At the r2SCAN+rVV10 level, a Zn atom (bonded to 2 C, and to O of the surface) of intact adsorbed ZnEt2 on hydroxylated alpha-phase Al2O3 (0001) with 15.3 × 10¹⁴ bridging OH groups per cm² (adsorption density 0.73 nm⁻²) shows a shortest bond length Zn-C of 1.98 Å, a longest bond length Zn-C of 2.00 Å, a bond length Zn-O (to the surface) of 2.16 Å and a height above the adsorbate-free surface's top heavy atom of 2.1 Å.

At the r2SCAN+rVV10 level, a Zn atom (bonded to 2 C, and to N of the surface) of intact adsorbed ZnEt2 on β-Si3N4(0001) slab terminated by 6.0 NH2 and 6.0 NH per square nanometer of surface (adsorption density 0.67 nm⁻²) shows a shortest bond length Zn-C of 1.97 Å, a longest bond length Zn-C of 1.98 Å, a bond length Zn-N (to the surface) of 2.21 Å and a height above the adsorbate-free surface's top heavy atom of 2.0 Å.